Simulation summary

compound  symmetry  system  functional  cell volume per atom [Å³/atom]
defect chalcopyrite cadmium indium selenide  #82  no spin  r²SCAN+rVV10  29
AgInSeS  I212121  -  r²SCAN  26